DFT results

RPBE gives TiTaNb2C4 in I-4m2 a density of states within about 0.2 eV of the Fermi energy of 0.328 states/eV per atom.

AM05 gives ScYN2 in P4/nmm (in the ScInN2 lattice) a density of states within about 0.2 eV of the Fermi energy of 0.031 states/eV per atom.